First-principles data

compound  symmetry  system  method  remark  result
Ti2TeSe6  -  vanadium replacing tellurium in a sheet, sublattice concentration 1/5  DFT (r2SCAN)  -  substitutional energy -2.3 eV
K2PbSnAs2  P3m1  (11-20) surface, 8.4 Å film  BLYP  -  ionization potential 3.1 eV
UI2O8  P21/c  -  DD-r²SCANH  -  computed widest band gap in the vicinity of the Fermi level 4.677 eV; computed HOMO-LUMO energy gap ΔE_HL 4.677 eV
PdPt3Se8  -  neutral selenium vacancy (next to 1 Pd and 2 Pt) in a sheet, pure-element reservoirs, 48-atom supercell  DFT (r2SCAN)  -  E_f 1.9 eV
ScPd4As2  P42/mnm  Si substituting for As, 1 in 8  hybrid DFT (HSE06)  -  density of states within about 0.4 eV of the Fermi energy 0.405 states/eV per atom
AlInLa  Pnma  -  DFT (r2SCAN)  -  lattice constant a 7.642 Å; b 4.649 Å; lattice constant c 8.844 Å
CdYbNa2Sb2  Pmc21  gallium replacing cadmium, sublattice concentration 1/4  DFT (r2SCAN)  4f levels left out  computed widest band gap in the vicinity of the Fermi level 0.311 eV; computed HOMO-LUMO energy gap ΔE_HL 0.000 eV
Cr2Ti3C2N3  R-3m  neutral carbon vacancy, pure-element reservoirs, 40-atom supercell  DFT (PBEsol)  -  E_f 0.3 eV
AgTiF6  P-1  neutral copper in an interstitial position, periodic cell with 32 atoms  DFT (PBEsol)  -  largest local magnetic moment (spin contribution) 0.763 μB
CaSn2Bi2  R-3m  (10-11) surface, 11.6 Å film  DFT (r2SCAN)  -  WF 4.3 eV
Ga5AlIn2B2P10  Cm  -  DFT (PBEsol)  -  Ga–neighbour distance averaged over the 4 closest atoms 2.335 Å; Al–neighbour distance averaged over the 4 closest atoms 2.344 Å
Ni2CoMoSi5(100)  I-4m2  thickness t = 3.8 Å  DFT (LDA)  -  density of states within about 0.2 eV of the Fermi energy 0.907 states/eV per atom
Cr5W  C2/m  -  r²SCAN+rVV10  -  density of states within about 0.2 eV of the Fermi energy 0.589 states/eV per atom
Sn3IrCa  I4mm  neutral tin self-interstitial, pure-element reservoirs, 25-atom supercell  hybrid DFT (HSE06)  doubtful: it includes the strain energy of another functional's geometry  E_f 1.1 eV
PdAg2F4  -  (010)-oriented film, roughly 9 angstroms thick, using the ordered phase's crystallographic axes, outermost fluorine atoms replaced by bromine  DFT (r2SCAN)  -  CBM depth below vacuum 4.6 eV
ScY12La3  P4/mmm  neutral yttrium vacancy (site 1 of 5), pure-element reservoirs, 32-atom supercell  DFT (r2SCAN)  -  E_f 1.7 eV